First-principles data

Q: What does PBEsol give for the Pb_Al defect in cubic TiAl3 (substituted fraction x = 1/24) (remark: doubtful)?
A: The substitutional energy is 1.96 eV.

Task: estimate the r²SCAN result for the Lu_La defect in LaY2AlO6 in No. 31 (substituted fraction x = 1/4).
Answer: substitutional energy -0.39 eV

Q: What does r²SCAN-L give for the Nb_Sc defect in ScAg2Sb in No. 123 (substituted fraction x = 1/8) (remark: doubtful: it includes the strain energy of another functional's geometry)?
A: The substitutional energy is 2.12 eV.

Task: estimate the PET-OMat-S+D3(BJ) (machine-learned potential) result for Zn substituting for Al (site 2 of 4) in Al2TeSe in P3m1 (1 in 16).
Answer: substitutional energy 0.53 eV

Q: What does r²SCAN give for the Ag_Rh defect (next to 6 Sc and 2 Zr) in Sc5ZrRh6 in No. 12 (substituted fraction x = 1/18)?
A: The substitutional energy is 1.94 eV.

Task: estimate the HSE06 result for Y substituting for Ca in orthorhombic CaTiO3 in Pnma (1 in 8) (remark: doubtful: it includes the strain energy of another functional's geometry).
Answer: substitutional energy -0.77 eV

Q: What does TM give for the Ti_Y defect in YB6 in No. 221 (substituted fraction x = 1/8) (remark: doubtful: it includes the strain energy of another functional's geometry)?
A: The substitutional energy is 3.09 eV.

Task: estimate the PET-MAD-S 1.6 (machine-learned potential) result for the Mo_Hf defect in HfTiAg2 in No. 99 (substituted fraction x = 1/8).
Answer: substitutional energy 1.09 eV